Simulation summary

DFT (r2SCAN) run on titanium cobalt germanide TiCoGe (P-62m), under 5 GPa pressure finished: dilatation ΔV/V = -2.639 %
DFT (PBEsol) run on intermetallic CoNi4Al5 (P3m1), under 4 GPa pressure finished: dilatation ΔV/V = -2.635 %